Calculated properties

Q: What does vdW-DF2 give for the Cr_Mn defect in MnPtSe₄ [C2/m] (1 out of 6) (remark: not the ground state; doubtful: the moment doesn't fit the electron count, so bands are partly filled on this k-mesh)?
A: The net spin moment of the cell is 17.57 μB and the largest spin moment on one atom is 3.065 μB.